DFT results

| Formula | Case | Theory | Remark | Adiabatic ionization energy [eV] |
|---|---|---|---|---|
| gaseous GaH2(NHMe) | name: dihydrido(methylamido)gallium | CCSD(T)//ωB97X-D3(BJ) | not checked against measurements | 8.51 |
| gaseous SbCl2(OEt) | name: dichloro(ethoxo)antimony | B2GP-PLYP-D3(BJ)//ωB97X-D3(BJ) | not checked against measurements; the ion is at best metastable | 9.79 |